Computed values

crystal & space group & system & functional & result & measured \\
\hline
SrNb4O6 & P4/mmm & neutral O vacancy, O-rich & r²SCAN & E$_{form}$ 5.38 eV & - \\
orthorhombic GaPdLa & Pnma, No. 62 & (101) surface plane & r²SCAN & γ$_{surf}$ 0.89 J m-2 & - \\
rhombohedral In$_{2}$Hg$_{2}$Te & R$\bar{3}$m, No. 166 & - & r2SCAN+rVV10 & density 8.98 g/cm3; energy above the convex hull of competing phases 19 meV atom⁻¹; cohesive energy E$_{c}$ 2.02 eV/atom; total density of states (TDOS) at E$_{F}$ 0.29 per eV per atom & - \\
tetragonal SnCdCuAgSe$_{4}$ & I$\bar{4}$, No. 82 & - & HSE & calculated minimum direct energy gap 0.61 eV; calculated E$_{g}$^SOC 0.52 eV & - \\
Zn2SiO4 & Pbca & carriers: electrons & HSE & smallest vertical energy difference, up to 5 eV, between the electron band and the next band near the conduction band edge in HSE06 1.56 eV & - \\
hexagonal AlInS$_{3}$ & P6$_{1}$, No. 169 & - & the study of doping limits (r2SCAN, against HSE06's band edges) & n-type Fermi-level limit below E$_{C}$ 0.19 eV; p-type pinning energy relative to the VBM 0.85 eV; lower of the two doping limits, each measured into the gap from its band edge 0.19 eV & - \\
orthorhombic CaN$_{6}$ & Fddd, No. 70 & - & HSE & calculated minimum direct energy gap 4.78 eV; density 2.19 g/cm3; energy above the convex hull of competing phases 136 meV atom⁻¹ & density = 2.2 g/cm³ \\
cubic GaMnRh$_{2}$ & Fm$\bar{3}$m, No. 225 & - & r2SCAN, from the Fermi surface & ⟨ω$_{p}$⟩ 3.60 eV & - \\
rhombohedral Al$_{2}$C$_{3}$N$_{6}$ & R$\bar{3}$c, No. 167 & - & r2SCAN+rVV10 & volume per atom 10.5 A^3/atom & - \\
β-SrSi$_{2}$ & - & (112) surface plane & RPA, on RPBE's structures & CO adsorption energy (RPA) -0.24 eV & - \\
tetragonal FeScC$_{2}$ & P4/nmm, No. 129 & - & r²SCAN & volume per atom 10.3 A^3/atom & - \\
tetragonal CoMn & P4/mmm, No. 123 & (100) surface plane & r²SCAN & γ$_{surf}$ 2.53 J m-2 & - \\